Calculated properties

With DFT-PBE, we obtain for a neutral Cd vacancy defect (next to 1 S and 3 Te) in ordered CdS₀.₅Te₀.₅ (No. 160) (28-atom cell) a computed maximum bandgap in the neighbourhood of the Fermi energy of 0.233 eV and a computed ε(lowest unoccupied) − ε(highest occupied) of 0.000 eV.
Calculations on the (100) surface of HfZrO4 (I-4m2) (4.0 Å film) with HSE06@PBE yield a computed minimum direct band gap of 6.544 eV.
With HSE06@PBE, we obtain for a Na₂LiF₃(101̄0) slab (No. 164) (11.0 Å film) an electron affinity (EA) of 1.32 eV.
Calculations on ThB₂C (No. 166) with r²SCAN+D3(BJ) yield a density of states within about 0.4 eV of the Fermi energy of 0.218 states/eV per atom.
Calculations on TaPbS2 (P63/mmc) with DFT-r2SCAN yield a density of states within about 0.4 eV of the Fermi energy of 0.313 states/eV per atom.
With PBE+D3(BJ), we obtain for a Li₂Mg(100) slab (No. 63) (4.9 Å film) an E_vac − E_F of 2.93 eV.
Calculations on a neutral La vacancy defect in L12 LaPd₃ (32-atom cell) with WC (remark: doubtful) yield a density of states within about 0.4 eV of the Fermi energy of 0.446 states/eV per atom.
With DFT-PBE, we obtain for CuSeS (No. 29) a mean atomic volume of 18.1 Å³ per atom.